Mg6SeTe5 (Cmmm) ((001) in-plane biaxial strain of +2.4%) was studied in HSE06@PBE, where its computed bandgap equals 1.06 eV.
HgPbTe2 (R3m) ((0001) in-plane biaxial strain of +1.2%) was studied in HSE06@PBE, where its computed bandgap equals 0.90 eV.
Within PBEsol, gallium antimonate (P3121) (with the lattice vectors of GaAsO4) is found to have a computed bandgap of 1.94 eV.
In4HgMgS8 (F-43m) ((110) in-plane biaxial strain of +3%) was studied in HSE06, where its computed bandgap equals 1.51 eV.
Within HSE06, antifluorite dimagnesium germanide (Fm-3m) (P = 1 GPa) is found to have a computed bandgap of 0.52 eV. When Mg2Ge (Fm-3m) at ambient pressure is measured, the band gap is 0.55 eV (polycrystal, thermal gap, extrapolated to 0 K).
A nanosheet of ZrHf3SSe7 was studied in HSE03, where its computed bandgap equals 0.95 eV.
Al3SbAs2 (I-4m2) was studied in HSE06@PBE, where its computed bandgap equals 1.78 eV.
TiZrSn2O6 (Pmm2) (uniaxially strained by +3% along [001], zero transverse strain) was studied in HSE03 (remark: doubtful: the step to a band edge, which was taken from another method's bands, may not hold here), where its computed bandgap equals 2.65 eV.
Within HSE03, AlIn5P5As (P3m1) (+1.6% [1-100] uniaxial strain) is found to have a computed bandgap of 1.06 eV.
Within PBE0@PBE, KH2PO3S (Cm) ((010) in-plane biaxial strain of +1%) is found to have a computed bandgap of 6.72 eV.
gold dioxide (Fd-3m) was studied in r2SCAN+rVV10, where its computed bandgap equals 0.00 eV.
Within LDA+U, Ni5Gd (P6/mmm) is found to have a computed bandgap of 0.00 eV.